{"compound": "KAuO2", "space_group": "C2/m, monoclinic", "method": "hybrid DFT (HSE06)", "lattice constant a [Å]": 7.675, "lattice parameter c [Å]": 6.842, "ρ_calc [g/cm³]": 6.530, "mean nearest-neighbour distance [Å]": 2.190, "lattice angle β of the conventional cell [degrees]": 121.7, "observed": "KAuO2 (Pmmm): density = 7.06 g/cm³ (X-ray powder diffraction)"}
{"compound": "Cs2TaOCl5", "space_group": "I4mm, tetragonal", "method": "DFT (r2SCAN)", "lattice constant a [Å]": 7.105, "lattice parameter c [Å]": 10.85, "ρ_calc [g/cm³]": 3.880, "mean nearest-neighbour distance [Å]": 2.544, "mean nearest-neighbor distance dNN(Cl) [Å]": 2.458}